the third transition state in the aqueous cleavage of the W-O bond of WO2(OH)-OWO2OH (a cluster model of WO3) by HF, 6 further explicit waters, etchant at 1 mol/L, a path on which the metal first binds the new group; at this point: W-O breaks
functional: B3LYP-D4/C-PCM
W(central)–O(leaving) bond length: 3.295 Å
magnitude of the imaginary frequency ν‡: 52 cm⁻¹

the gas-phase protolysis W(CH3)6 + CH3OH → W(CH3O)(CH3)5 + CH4
functional: ωB97X-D3(BJ)
W-O distance (new bond, first product): 1.86 Å
Mayer bond order of the new W-O bond in the first product: 1.13
q_W (Hirshfeld, product 1): 0.66 e
H-C distance (new bond, second product): 1.10 Å
H-C Mayer BO (bond formed, product 2): 1.00